Simulation summary

crystal; symmetry; theory; remark; result
YZrSb; I4/mmm; r2SCAN+rVV10; the magnetic order is undecided; "max. atomic moment 0.07 μ_B; saturation magnetisation μ_0M_s 0.05 T; unsigned degree of spin polarisation at E_F 17 %; energy gain of the FM state over the most stable alternative spin configuration 0.0 meV per magnetic atom"
LiCr2SbO6; R3, no. 146; r2SCAN+U; -; "max. atomic moment 2.48 μ_B; saturation magnetisation μ_0M_s 0.68 T; energy gain of the FM state over the most stable alternative spin configuration 2 meV per magnetic atom"
KScCl3; P63/mmc, no. 194; r2SCAN+rVV10; -; "max. atomic moment 0.13 μ_B; saturation magnetisation μ_0M_s 0.02 T; unsigned degree of spin polarisation at E_F 52 %"
WMnB2; Amm2; r2SCAN; -; "max. atomic moment 2.60 μ_B; saturation magnetisation μ_0M_s 0.00 T; unsigned degree of spin polarisation at E_F 0.0 %; energy gain of the FM state over the most stable alternative spin configuration -53 meV per magnetic atom"
Zr6PbBi; Pm-3, no. 200; r2SCAN; the magnetic order is undecided; "max. atomic moment 0.16 μ_B; saturation magnetisation μ_0M_s 0.12 T; unsigned degree of spin polarisation at E_F 7 %; energy gain of the FM state over the most stable alternative spin configuration 1.7 meV per magnetic atom"
CsTiCl3; P-6m2; PBE; -; "max. atomic moment 0.70 μ_B; saturation magnetisation μ_0M_s 0.00 T; energy gain of the FM state over the most stable alternative spin configuration -3 meV per magnetic atom"
Ba2NiSe; Cmcm; r2SCAN; the magnetic order is undecided; "max. atomic moment 0.30 μ_B; saturation magnetisation μ_0M_s 0.01 T; unsigned degree of spin polarisation at E_F 7 %; energy gain of the FM state over the most stable alternative spin configuration -0.1 meV per magnetic atom"
HfP; P-6m2, no. 187; r2SCAN; -; "max. atomic moment 0.29 μ_B; saturation magnetisation μ_0M_s 0.24 T; unsigned degree of spin polarisation at E_F 5 %; energy gain of the FM state over the most stable alternative spin configuration 85 meV per magnetic atom"